First-principles data

With r²SCAN+U, we obtain for rhombohedral TaTi6AlFe6Ca2O24 (space group R-3) (remark: the magnetic order is undecided) a site magnetic moment (max.) of 3.41 Bohr magnetons, a saturation magnetisation μ_0M_s of 0.67 T and a FM stabilisation energy against the most favourable competing order of -0.4 meV per magnetic atom.
With r2SCAN meta-GGA, we obtain for Ruddlesden-Popper Mn2Sr3O7 a site magnetic moment (max.) of 2.41 Bohr magnetons, a saturation magnetisation μ_0M_s of 0.00 T and a FM stabilisation energy against the most favourable competing order of -80 meV per magnetic atom.